At the RPBE//rev-vdW-DF2 level, the surface reaction Hf(CH3O)* ⟶ Hf* + CH3O* over Si-terminated HfSi (210) in the b < c < a axis setting (remark: the saddle has no imaginary mode on a rigid slab) shows a forward activation barrier from the adsorbed reactant of 1.36 eV.